Computed values

Q: What does PBEsol give for orthorhombic Pd3CuGa2 (No. 72)?
A: The lowest optical phonon at the zone centre (negative if imaginary) is 36.91 cm⁻¹.

Task: estimate the TASK result for a slab model of the (110) surface of ZrPd2In (about 7 Å thick, with Al for the outermost In) (remark: doubtful).
Answer: density of states within about 0.2 eV of the Fermi level 0.601 states/eV per atom

Q: What does vdW-DF2 give for the (110) surface of Nb2Co3Cu (Ama2) (8.5 Å film)?
A: The density of states within about 0.2 eV of the Fermi level is 1.506 states/eV per atom, the spin polarisation near the Fermi level is -9.22 % and the largest spin moment on one atom is 1.196 μB.

Q: What does r2SCAN+SOC give for the Va_Mg⁰ defect (site 2 of 5) in tetragonal CaMg14Zr (No. 123) (32-atom cell, from the pure elements) (remark: doubtful: it includes the strain energy of another functional's geometry)?
A: The defect formation energy is 0.95 eV.

As measured, AgSbO3 (phase not stated) has a band gap of 2.4 eV.
Q: What does HSE06 give for monoclinic silver metaantimonate (No. 12)?
A: The theoretical widest gap near the Fermi level is 1.741 eV and the theoretical gap between filled and empty levels is 1.741 eV.

Q: What does HSE06 give for the Ni_Pt defect (next to 6 Cu, 2 In and 4 Pt) in monoclinic Pt3Cu2In (No. 12) (1 in 18)?
A: The density of states within about 0.4 eV of the Fermi level is 0.272 states/eV per atom.

Task: estimate the HSE06 result for Ti8Nb (I4/mmm).
Answer: theoretical band gap 0.00 eV

Task: estimate the PBEsol+DMFT result for a slab model of the (0001) surface of Ni2Sn3 (about 12 Å thick).
Answer: largest lasting moment of a d shell in the paramagnet 0.047 μB, largest instantaneous moment of a d shell 0.966 μB and mass enhancement of the quasiparticles 1.169

Q: What does HSE06 give for a neutral O vacancy (site 1 of 4) in TeSO4 (Cc) (24-atom cell)?
A: The largest shift of a host atom is 0.582 Å.

Task: estimate the HSE06 result for the hexagonal TaWGe (10-10) surface (No. 189) (12.2 Å film).
Answer: density of states within about 0.2 eV of the Fermi level 0.398 states/eV per atom

Q: What does r2SCAN+D3(BJ) give for an ultrathin sheet of monoclinic Sb6S4Se2Te3 (No. 8) (2 layers) (remark: doubtful)?
A: The electron affinity is 4.31 eV.

Q: What does r2SCAN give for the monoclinic Pb4SSe3 (010) surface (No. 12) (8.6 Å film)?
A: The surface energy is 0.30 J/m².

Q: What does HSE06 give for a neutral Se-on-Pb antisite (site 3 of 4) in Pb7Se6Te (R-3m) (42-atom cell, from the pure elements)?
A: The defect formation energy is 2.78 eV.

Task: estimate the HSE06 result for orthorhombic Pd5Ag3 (No. 65).
Answer: density of states within about 0.4 eV of the Fermi level 0.505 states/eV per atom, shear modulus (Hill average) 44.17 GPa, Young's modulus (Hill average) 119.5 GPa, Poisson's ratio (Hill average) 0.353, longitudinal speed of sound in a polycrystal 4.168 km/s and transverse speed of sound in a polycrystal 1.987 km/s

Q: What does SevenNet-0 (machine-learned potential) give for AgCu2GaS4 (Pmn21)?
A: The shear modulus (Hill average) is 15.50 GPa, the Young's modulus (Hill average) is 43.26 GPa, the Poisson's ratio (Hill average) is 0.395, the longitudinal speed of sound in a polycrystal is 4.435 km/s, the transverse speed of sound in a polycrystal is 1.847 km/s and the elastic Debye temperature is 230.0 K.

Q: What does PET-OMat-S (machine-learned potential) give for the trigonal RhPd2In6 (0001) surface (No. 164) (10.8 Å film)?
A: The surface energy is 0.55 J/m².

Q: What does HSE06 give for monoclinic InGa2P3 (No. 5)?
A: The shortest distance between two atoms is 2.362 Å.

Q: What does HSE06 give for the monoclinic Ag2SiSe3 (010) surface (No. 14) (10.3 Å film)?
A: The ionization potential is 6.01 eV.

Q: What does EAM (force field) give for triclinic Pt4Cu5Al (No. 2)?
A: The bulk modulus is 163 GPa.

In experiments on Bi2Te3 (R-3m), the electron affinity is 5.2 eV.
Q: What does HISS give for a sheet of Bi2Te3 (R3m) (3 layers) (remark: doubtful)?
A: The electron affinity is 4.49 eV.

Task: estimate the r2SCAN result for rhombohedral Cu7Al6 (No. 166) (remark: doubtful).
Answer: density of states within about 0.4 eV of the Fermi level 0.290 states/eV per atom

Q: What does PBEsol+SOC give for D022 tantalum trialuminide?
A: The density of states within about 0.4 eV of the Fermi level is 0.193 states/eV per atom.

Task: estimate the r2SCAN+D3(BJ) result for the As_P⁰ defect in orthorhombic Rb2AsP2 (No. 69) (50-atom cell, from the pure elements).
Answer: defect formation energy 0.06 eV

When VPt3 (phase not stated) is measured, the ordered moment is 1 μB (for V, 1.7 K, atomically ordered).
Q: What does MS0 give for TiAl3-type VPt3?
A: The density of states within about 0.4 eV of the Fermi level is 0.867 states/eV per atom, the spin polarisation near the Fermi level is 28.82 % and the largest spin moment on one atom is 1.315 μB.